{"compound": "interstitial hydrogen near the SiO₂/Ge(001) heterointerface", "system": "4.2 Å into Ge, measured from interface 2, 2 Ge bonds (q = +1), 1 Ge bonds (q = -1)", "method": "HSE06 hybrid DFT", "remark": "one site in one model; its depth differs with its charge; this method missed its lab check; includes rebonding", "defect level for the vertical transition from charge -1 to 0, measured from the germanium valence band edge [eV]": -0.03, "E_rel (q: -1 → 0, after the vertical transition) [eV]": 0.44, "ΔQ (0/-1) [amu^½ Å]": 15.2}
{"compound": "interstitial hydrogen near the GeO₂/Ge(110) heterointerface", "system": "2.4 Å into Ge, measured from interface 2, 2 Ge bonds (q = +1), 1 Ge bonds (q = -1)", "method": "HSE06 hybrid DFT", "remark": "one site in one model; one charge is only metastable; this method missed its lab check; includes rebonding", "defect level for the vertical transition from charge 0 to +1, measured from the germanium valence band edge [eV]": 0.24, "E_rel (q: 0 → +1, after the vertical transition) [eV]": 0.51, "ΔQ (+1/0) [amu^½ Å]": 4.9}